Computed values

amorphous In-Ga-Zn oxide (In:Ga:Zn = 1:2:1), In atom (neighbours O at 2.09, 2.14, 2.14 and 2.14 Å; nearest metal Ga at 3.13 Å; 1.73 Å from the defect) with the most spin in its sphere at an O vacancy with one H 3.7 Å away (charge 0; as H on metal; the missing O was bonded to 1 In and 2 Ga; the metals nearest to the vacant site are In at 1.7 Å, Ga at 1.8 Å, In at 2.7 Å, Ga at 2.8 Å and Ga at 3.2 Å) by LAK on r2SCAN geometries (remark: not checked against measurements; a learned potential made the glass; it may ionize in a larger cell; the isotropic part lacks core polarization; this form is never the stable one in HSE06) -> isotropic ¹¹⁵In hyperfine coupling 2169 MHz, principal ¹¹⁵In hyperfine value (smallest in size) 2104 MHz, principal ¹¹⁵In hyperfine value (middle in size) 2107 MHz, principal ¹¹⁵In hyperfine value (largest in size) 2297 MHz
amorphous phase of In-Ga-Zn-O with 1:1:2 cation stoichiometry, In atom (neighbours O at 2.14, 2.16, 2.19, 2.24 and 2.46 Å; H at 1.87 Å; nearest metal Zn at 2.97 Å; 1.87 Å from the defect) at an O vacancy holding one H (charge 0; as H on metal; the missing O was bonded to 3 In and 1 Zn; nearest metals Zn at 1.9 Å, In at 2.0 Å, In at 2.3 Å, In at 2.6 Å and Zn at 3.7 Å) by LAK on r2SCAN geometries (remark: not checked against measurements; a learned potential made the glass; it may ionize in a larger cell; the isotropic part lacks core polarization; this form is never the stable one in HSE06) -> isotropic ¹¹⁵In hyperfine coupling 1098 MHz, principal ¹¹⁵In hyperfine value (smallest in size) 1065 MHz, principal ¹¹⁵In hyperfine value (middle in size) 1067 MHz, principal ¹¹⁵In hyperfine value (largest in size) 1163 MHz
amorphous In-Ga-Zn oxide (In:Ga:Zn = 4:2:3), In atom (neighbours O at 2.09, 2.10, 2.11, 2.13 and 2.21 Å; nearest metal Zn at 2.97 Å; 5.12 Å from the defect) at an O vacancy holding one H (charge 0; as H on metal; the missing O was bonded to 1 In, 1 Ga and 2 Zn; nearest metals Zn at 1.8 Å, Ga at 1.9 Å, Zn at 2.1 Å, In at 2.6 Å and Zn at 3.3 Å) by r2SCAN (remark: not checked against measurements; a learned potential made the glass; it may ionize in a larger cell; this method's Ga and In couplings were 30 to 70% too small in two measured radicals; the isotropic part lacks core polarization; this form is never the stable one in HSE06) -> isotropic ¹¹⁵In hyperfine coupling 244 MHz, principal ¹¹⁵In hyperfine value (smallest in size) 242 MHz, principal ¹¹⁵In hyperfine value (middle in size) 243 MHz, principal ¹¹⁵In hyperfine value (largest in size) 248 MHz
amorphous phase of In-Ga-Zn-O with 2:3:1 cation stoichiometry, In atom (neighbours O at 2.09, 2.14, 2.15, 2.18, 2.41 and 2.48 Å; nearest metal Ga at 3.06 Å; 5.03 Å from the defect) at an O vacancy holding one H (charge 0; as H on metal; the missing O was bonded to 1 In, 1 Ga and 1 Zn; nearest metals Ga at 1.9 Å, Zn at 2.0 Å, In at 2.1 Å, In at 3.2 Å and In at 3.2 Å) by r2SCAN (remark: not checked against measurements; a learned potential made the glass; it may ionize in a larger cell; this method's Ga and In couplings were 30 to 70% too small in two measured radicals; the isotropic part lacks core polarization; this form is never the stable one in HSE06) -> isotropic ¹¹⁵In hyperfine coupling 85.9 MHz, principal ¹¹⁵In hyperfine value (smallest in size) 85.3 MHz, principal ¹¹⁵In hyperfine value (middle in size) 85.9 MHz, principal ¹¹⁵In hyperfine value (largest in size) 86.6 MHz
amorphous phase of In-Ga-Zn-O with 5:1:6 cation stoichiometry, In atom (neighbours O at 2.10, 2.15, 2.16, 2.19 and 2.20 Å; nearest metal Zn at 2.99 Å; 2.3 Å from the defect) at an O vacancy with one H 3.5 Å away (charge 0; as H on metal; the missing O was bonded to 3 In; the metals nearest to the vacant site are In at 2.0 Å, In at 2.3 Å, In at 2.5 Å, In at 2.8 Å and Zn at 3.4 Å) by LAK on r2SCAN geometries (remark: not checked against measurements; a learned potential made the glass; it may ionize in a larger cell; the isotropic part lacks core polarization; this form is never the stable one in HSE06) -> isotropic ¹¹⁵In hyperfine coupling 48.0 MHz, principal ¹¹⁵In hyperfine value (smallest in size) 38.0 MHz, principal ¹¹⁵In hyperfine value (middle in size) 39.0 MHz, principal ¹¹⁵In hyperfine value (largest in size) 66.0 MHz